First-principles data

| Crystal | Space group | System | Method | Remark | Result | lab value |
|---|---|---|---|---|---|---|
| AgCd2AlSe4 | I-42m | - | PBEsol | - | C13 49.60 GPa; C33 67.08 GPa; C44 23.28 GPa; Poisson's ratio (Voigt–Reuss–Hill average) 0.364; isotropic aggregate V_P 3.826 km/s; aggregate shear-wave velocity V_S 1.767 km/s | - |
| Na2AgP | Cmcm | - | PET-OMAD-S+D3(BJ) (machine-learned potential) | - | G_Hill 22.54 GPa; Young's modulus (Voigt–Reuss–Hill average) 56.94 GPa; Poisson's ratio (Voigt–Reuss–Hill average) 0.263; isotropic aggregate V_P 4.242 km/s; aggregate shear-wave velocity V_S 2.407 km/s; Debye temperature derived from elastic moduli 294.9 K | - |
| Na2CdZnP2 | P-6m2 | - | r2SCAN | - | atomic volume 21 Å³ per atom | - |
| VCu2Al | Fm-3m | - | PBEsol | without LO-TO splitting | highest-frequency Γ mode without LO–TO splitting 293 cm-1 | - |
| Cd2SnSiAs4 | I-42m | +3.6% uniaxial strain along [100] | r2SCAN | - | lattice parameter c 12.16 angstrom; mass density 5.289 g cm⁻³; ⟨d_NN⟩ 2.486 angstrom; minimum first-shell distance around As 2.391 angstrom; longest center-to-vertex distance in the As coordination polyhedron 2.682 angstrom; mean lateral strain ε_lat -1.243 % | - |
| TaV5 | P-3m1 | - | PET-MAD-S 1.6 (machine-learned potential) | - | C44 41.62 GPa; Poisson's ratio (Voigt–Reuss–Hill average) 0.391; isotropic aggregate V_P 4.780 km/s; aggregate shear-wave velocity V_S 2.022 km/s; Debye temperature derived from elastic moduli 280.2 K | - |
| TiCo4Ag3 | I4/mmm | - | r2SCAN | doubtful | total magnetic moment per atom 0.7 Bohr magnetons per atom | - |
| Hf3Ru6InGa2 | Immm | - | PBEsol | - | bulk modulus K 212 GPa | - |
| CdHg2ZnTe4 | Amm2 | - | PBEsol | - | G_Hill 15.49 GPa; Young's modulus (Voigt–Reuss–Hill average) 41.51 GPa; Poisson's ratio (Voigt–Reuss–Hill average) 0.340; isotropic aggregate V_P 3.036 km/s; aggregate shear-wave velocity V_S 1.497 km/s; Debye temperature derived from elastic moduli 156.5 K | - |
| GaAlB3N5 | R3m | - | MS0 | - | m_e* 0.46 m0 | - |
| Al2Se5 | I4/m | +1% isotropic strain within the (001) plane | HSE06 | - | calculated band-gap energy 2.4 eV | - |
| MgLi2SiTe4 | I-42m | [100] axis strained uniaxially by +1% | PBEsol | - | softest optical mode frequency at q = 0 (negative if unstable) 42.03 cm-1; relative permittivity ε_r (electronic contribution, averaged over directions) 6.521; isotropically averaged refractive index n(λ → ∞) 2.554 | - |
| Eu2FeH6 | Fm-3m | -1% isotropic strain within the (001) plane | MACE-MPA-0 (machine-learned potential) | - | energy relative to the unstrained structure 0.908 meV atom⁻¹; average in-plane stress (tensile positive) -1.377 GPa | - |
| CsInS2 | R-3m | - | PBEsol | doubtful | directional harmonic mean hole mass ⟨1/m_h*⟩⁻¹ 0.690 m0 | - |
| Pt | P63/mmc | - | PBEsol | - | phonon-limited basal-plane resistivity at 300 K 13.77 μΩ-cm; ρ_ph(300 K) along c 30.94 μΩ-cm; electron-phonon coupling constant λ 0.674; electron mean free path at 300 K 3.410 nm | Pt (Fm-3m): resistivity 10 μΩ cm (293 K), resistivity 10.5 μΩ cm (bulk), electron–phonon coupling constant 0.6 (empirical, from tunnelling, Tc and specific heat) |
| Cr6AlGe | Pm-3 | - | MACE-MPA-0 (machine-learned potential) | - | atomic volume 12 Å³ per atom | - |